First-principles data

a thermal average over PBEsol's bands (fitted to HSE06's) gives 2H-tin disulfide (carriers: electrons) an electron conductivity mass m*c from the HSE06 band structure of 0.406 m0.
anisotropic Eliashberg theory in r2SCAN predicts that Li2PdH3 in Immm, orthorhombic (spin-orbit: if heavy) has a superconducting transition temperature from anisotropic Eliashberg theory in r2SCAN, including any correction for spin-orbit coupling of 20.1 K.
HSE06 predicts that Ga2Si2As2TeSe in P3m1, trigonal has a computed energy gap of 1.0 eV.
PBEsol predicts that CsCl-type CuBe has an electron-phonon resistivity at 300 K along the direction of highest conductivity of 4.04 μΩ-cm, a ratio of the resistivity along the least conductive direction to that along the most conductive of 1.00, an electron-phonon resistivity at 77 K in the Ziman approximation of 0.42 μΩ-cm, a phonon-limited temperature coefficient of resistivity α (300 K) of 0.423 % per K, an electron momentum relaxation time at 300 K (Drude model) of 13.4 fs and a Drude plasma frequency ωp from PBEsol of 9.51 eV.
r2SCAN gives Cu3As in P63cm a bulk elastic modulus of 118 GPa.
r2SCAN predicts that boron oxide in I213, cubic has a G of 1 GPa and a Young's modulus of 1 GPa. When B2O3 (amorphous) is measured, the Young's modulus is 17 GPa. When B2O3 (amorphous, glass) is measured, the shear modulus is 6.55 GPa (298 K).
r2SCAN0, of the electrons alone, at long wavelengths gives Rb4Re2O9 in P1, triclinic an optical birefringence of 0.038 and a refractive index (RI) of 1.573.
r2SCAN gives a (11-24) slab of AcPtSb in P63/mmc, hexagonal a specific surface energy of 0.8 J m-2.